Calculated properties

DFT-r2SCAN run on GaScAg2SSe3 [P1, no. 1] (remark: doubtful) finished: directionally averaged hole effective mass (harmonic mean) = 1.079 mₑ
DFT (LDA) run on Al2CaB2O7 [R32, no. 155], at 8 GPa finished: ε_∞ (isotropic average) = 2.558, directionally averaged long-wavelength refractive index = 1.599, Δn (n_e − n_o) = -0.078
DFT-r2SCAN run on PdSr2O4 [Cmmm, no. 65] finished: electron effective mass m* = 1.87 mₑ
HSE06+D3(BJ) run on In4Se3S [R3m, no. 160], (0001) plane strained biaxially by +1% finished: lowest Γ-point phonon frequency excluding acoustic modes (imaginary reported as negative) = 23.39 cm⁻¹
DFT-r2SCAN run on cadmium metatantalate (CdTa2O6) [C2/m, no. 12] (remark: without LO-TO splitting) finished: highest optical phonon frequency at Γ = 854 cm⁻¹
PET-OMat-S (machine-learned potential) run on AlBa2Si3 [Imm2, no. 44] (remark: without LO-TO splitting) finished: highest optical phonon frequency at Γ = 372 cm⁻¹
MACE-MPA-0 (machine-learned potential) run on Ni2MnGd2 [Immm, no. 71] (remark: doubtful: it relaxed to a cell whose proportions differ from the given one's by over 8%) finished: lowest Γ-point phonon frequency excluding acoustic modes (imaginary reported as negative) = 86.54 cm⁻¹
DFT (LDA) run on LiHF2 [R-3m] finished: ε_∞ (isotropic average) = 1.952, directionally averaged long-wavelength refractive index = 1.397, Δn (n_e − n_o) = 0.091 [measured: refractive index = 1.408 (at 589 nm, greatest principal value)]